Simulation summary

PtTe in No. 166, two-dimensional (2D) nanosheet, thickness 1 layer by r2SCAN+rVV10 → density of states within about 0.2 eV of the Fermi level 0.559 states/eV per atom
MgZn3O4 in No. 8, (010) face, slab thickness = 6.6 Å by MACE-MPA-0 (machine-learned potential) → surface energy 1.02 J/m²
Au2ZnSnTe4 in I-42m, Al substituting for Sn, 1 in 4 by DFT (PBEsol) → substitution energy -0.68 eV
In3PAs2 in No. 44 by SevenNet-0 (machine-learned potential) → elastic Debye temperature 213.4 K